Calculated properties

Formula  Symmetry  System  Functional  Remark  Result
tetragonal Ti5As3  No. 129  -  the learned potential PET-MAD, at its own relaxed structure and not DFT's  -  V0 (MLIP-relaxed structure) 16.33 Å³/atom; MLFF-predicted E_form after MLFF relaxation -0.952 eV per atom; MLIP energy above competing phases (MLIP-relaxed structures) 86 meV atom⁻¹
triclinic CuW2O6  No. 2  -  r2SCAN  -  magnetic moment per atom 0.00 μB/atom
LiAl3B6O12(OH)4  R3m  -  r2SCAN  -  magnetic moment per atom 0.00 μB/atom
Rb3Ag3Bi2  R-3m  -  r2SCAN  -  volumetric mass density 5.89 g/cc; ΔE vs. competing phases -3 meV atom⁻¹; E_coh 2.25 eV per atom
cubic Ti3VFe4Sb4  No. 215  double counting: fixed, bands: r2scan, kelvin: 600  r2SCAN+DMFT at 600 K with a fixed double counting, paramagnetic  -  DMFT-calculated electronic gap of the paramagnet 0.0 eV; DMFT long-time local moment along one axis in the paramagnetic state, maximum over sites 0.82 Bohr magnetons; largest instantaneous local magnetic moment along one axis from DMFT 1.83 Bohr magnetons
tetragonal LiMn2RhPt2  No. 123  -  r2SCAN  -  elastic shear modulus 68 GPa; modulus of elasticity in tension 173 GPa
(01-11)-oriented trigonal Cd2PbAs2 surface  No. 164  -  r2SCAN+rVV10  -  surface energy γ 0.53 J/m2
tetragonal K2SnI6  No. 87  -  r2SCAN+rVV10  -  ΔHf -0.97 eV per atom
monoclinic AlTiSe3  No. 11  -  r2SCAN+rVV10  -  volumetric mass density 4.50 g/cc; ΔE vs. competing phases 12 meV atom⁻¹; E_coh 4.53 eV per atom; DOS(EF) 0.23 per eV per atom
orthorhombic BaHfAl  No. 59  -  r2SCAN  the magnetic order is undecided  magnetic moment per atom 0.01 μB/atom
orthorhombic RhPS  No. 29  light: 405, lifetime: 1, gap: HSE06, bands: semilocal  a photovoltaic cell's simulation (drift-diffusion, with HSE06's gap and AMSET on r2SCAN's bands)  -  laser power converter efficiency at a wavelength of 405 nm 50.2 %; Voc (405 nm laser) 1.73 V; zero-bias spectral responsivity (SR) at a laser wavelength of 405 nm 327 mA/W; fill factor under 405 nm laser illumination 89 %
ScMnSi  P-62m  (20-21) surface  r2SCAN  -  surface energy γ 1.68 J/m2
monoclinic AgCu3Ni2Ge2S8  No. 3  -  r2SCAN  -  elastic shear modulus 29 GPa; modulus of elasticity in tension 78 GPa
monoclinic MnSnVO6  No. 13  -  HSE06+D3  -  computed energy gap 1.61 eV
Ir3Cu5  P4/mmm  -  r2SCAN  -  magnetic moment per atom 0.00 μB/atom
Cs2Ga6Ge3Te14  P-3m1  -  r2SCAN+rVV10  -  computed energy gap 0.65 eV